compound  symmetry  functional  result
NaBaTiNbO6  F-43m, No. 216  r2SCAN  mean Bader charge (Na) 0.91 e; mean Bader charge (Ba) 1.58 e; mean Bader charge (Ti) 2.36 e; mean Bader charge (Nb) 2.85 e; mean Bader charge (O) -1.28 e
Hf2Ir3Si  R-3m, No. 166  r2SCAN  mean Bader charge (Hf) 1.75 e; mean Bader charge (Ir) -1.44 e; mean Bader charge (Si) 0.83 e
Mn5Co6Ru  Cmmm, No. 65  r2SCAN  mean Bader charge (Mn) 0.50 e; mean Bader charge (Co) -0.35 e; mean Bader charge (Ru) -0.40 e
BaSr8Ca3  P-31m, No. 162  r2SCAN  mean Bader charge (Ba) 0.28 e; mean Bader charge (Ca) -0.21 e
BaGeV2O8  C2/m, No. 12  r2SCAN  mean Bader charge (Ba) 1.70 e; mean Bader charge (Ge) 2.63 e; mean Bader charge (V) 2.28 e; mean Bader charge (O) -1.11 e
In2S3  P21/m, No. 11  r2SCAN  mean Bader charge (In) 1.39 e; mean Bader charge (S) -0.93 e
Mg2NiI6  P-31m, No. 162  r²SCAN+U+rVV10  mean Bader charge (Mg) 1.67 e; mean Bader charge (Ni) 0.81 e; mean Bader charge (I) -0.69 e
YNiRh  Imma, No. 74  r2SCAN  mean Bader charge (Y) 1.57 e; mean Bader charge (Ni) -0.49 e; mean Bader charge (Rh) -1.08 e
C3H7O8Yb  P-1, No. 2  r²SCAN+rVV10  mean Bader charge (Yb) 2.27 e; mean Bader charge (H) 0.42 e; mean Bader charge (C) 1.69 e; mean Bader charge (O) -1.28 e
FeSn4  P4/mmm, No. 123  r2SCAN  mean Bader charge (Fe) 0.09 e; mean Bader charge (Sn) -0.02 e
Mg2Rh5AuB2  P4/mbm, No. 127  r2SCAN  mean Bader charge (Mg) 1.63 e; mean Bader charge (Rh) -0.58 e; mean Bader charge (Au) -0.45 e; mean Bader charge (B) 0.05 e
Ba8NiAg2  C2/m  r²SCAN+rVV10  mean Bader charge (Ba) 0.54 e; mean Bader charge (Ni) -1.63 e; mean Bader charge (Ag) -1.36 e
TiWMn  Cmcm, No. 63  r2SCAN  mean Bader charge (Ti) 1.25 e; mean Bader charge (W) -0.70 e; mean Bader charge (Mn) -0.55 e
Ta2Mn3Os  R-3m, No. 166  r2SCAN  mean Bader charge (Ta) 0.93 e; mean Bader charge (Mn) -0.02 e; mean Bader charge (Os) -1.81 e
Hf2V2GeSi  P4mm, No. 99  r2SCAN  mean Bader charge (Hf) 1.31 e; mean Bader charge (V) 0.56 e; mean Bader charge (Ge) -1.84 e; mean Bader charge (Si) -1.90 e
Pd3Pt12Ga  P4/mmm, No. 123  r2SCAN  mean Bader charge (Pd) 0.18 e; mean Bader charge (Pt) -0.13 e; mean Bader charge (Ga) 1.05 e
Y2RhGeSi  C2/m, No. 12  r2SCAN  mean Bader charge (Y) 1.60 e; mean Bader charge (Rh) -1.26 e; mean Bader charge (Ge) -1.60 e; mean Bader charge (Si) -0.34 e
NdNiGe3  Cmmm  r2SCAN  mean Bader charge (Nd) 1.50 e; mean Bader charge (Ni) -0.47 e; mean Bader charge (Ge) -0.34 e
LiPrGe2  Pnma, No. 62  r2SCAN  mean Bader charge (Li) 0.85 e; mean Bader charge (Pr) 1.45 e; mean Bader charge (Ge) -1.15 e
Ti3Au4Sn4  I-42m, No. 121  r2SCAN  mean Bader charge (Ti) 1.51 e; mean Bader charge (Au) -1.50 e; mean Bader charge (Sn) 0.37 e
SrRhAl5  P4/mmm  r2SCAN  mean Bader charge (Sr) 1.06 e; mean Bader charge (Rh) -4.17 e; mean Bader charge (Al) 0.62 e
Sc2Fe5SiB2  Pbam  r2SCAN  mean Bader charge (Sc) 1.49 e; mean Bader charge (Fe) -0.17 e; mean Bader charge (Si) -0.33 e; mean Bader charge (B) -0.89 e
Na6O(AsO4)Br  F-43m, No. 216  r2SCAN  mean Bader charge (Na) 0.86 e; mean Bader charge (As) 2.77 e; mean Bader charge (O) -1.41 e; mean Bader charge (Br) -0.90 e
Ta5Ru3  Cmmm, No. 65  r2SCAN  mean Bader charge (Ta) 0.77 e; mean Bader charge (Ru) -1.28 e